Calculated properties

At the PBE+D3(BJ) level, a neutral native Se interstitial (Se<sub>i</sub>) in monoclinic SnSiS<sub>2</sub>Se<sub>2</sub> (Pm) (24-site supercell, all Δμ = 0 relative to the elemental phases) shows an E<sub>f</sub> of 0.98 eV.
According to BLYP, a neutral F interstitial in CrF3 (R-3c) (32-atom cell, Cr-rich) (remark: doubtful: it includes the strain energy of another functional's geometry) has an E<sub>f</sub> of 4.32 eV.
According to DFT-r2SCAN, a neutral Ti-site vacancy (V<sub>Ti</sub>) in rhombohedral Cd<sub>2</sub>TiSnO<sub>6</sub> (R3) (40-site supercell, all Δμ = 0 relative to the elemental phases) has an E<sub>f</sub> of 16.01 eV.
According to PET-OMat-S (machine-learned potential), a neutral Si vacancy in HfSiO4 (I41/amd) (36-atom cell, from the pure elements) has an E<sub>f</sub> of 14.59 eV.